{"compound": "hydroxylated α-cristobalite SiO2(101) (single silanols, 4.9 OH/nm²)", "system": "surface O atom (bonded to Si, and to Hf of the adsorbate; 0.3 Å below the adsorbate-free surface's top heavy atom) beside the adsorbed product of the step O-Hf(NEtMe)3* + H2 → O-HfH(NEtMe)2* + HNEtMe (earlier: Hf(NEtMe)4 binds at O-H and loses NEtMe as HNEtMe), adsorption density 0.61 nm⁻²", "method": "PBEsol ΔSCF on r2SCAN+rVV10 geometries", "remark": "its lab check passed, but had no case like this; the product may have lower forms", "O 1s core ionization energy (relative to the vacuum level of the surface with no adsorbate, calibrated using one experimental peak) [eV]": 536.54, "O 1s BE shift from the substrate signal [eV]": -1.41}
{"compound": "F-terminated α-Al2O3(0001) with a bridging F coverage of 15.3 nm⁻²", "system": "surface O atom (bonded to 4 Al; 2.1 Å below the surface's top heavy atom; one of 21 alike)", "method": "r2SCAN ΔSCF on r2SCAN+rVV10 geometries", "remark": "its lab check passed, but had no case like this", "O 1s XPS binding energy on the vacuum scale with single-line experimental calibration [eV]": 538.25}
{"compound": "amorphous HfO2 with a surface OH density of 6.7 nm⁻²", "system": "surface O atom (bonded to Hf, and to Mo of the adsorbate; level with the adsorbate-free surface's top heavy atom) beside the adsorbed product of the step O-H* + MoO2Cl2 → O-MoO2Cl* + HCl, adsorption density 0.84 nm⁻²", "method": "r2SCAN ΔSCF on r2SCAN+rVV10 geometries", "remark": "its lab check passed, but had no case like this; one small patch, and a learned potential made the glass; the product may have lower forms", "O 1s core ionization energy (relative to the vacuum level of the surface with no adsorbate, calibrated using one experimental peak) [eV]": 535.54, "O 1s BE shift from the substrate signal [eV]": 1.19, "initial-state O 1s chemical shift referenced to the substrate signal [eV]": 1.19, "screening component of the substrate-referenced oxygen 1s binding-energy shift [eV]": 0.00}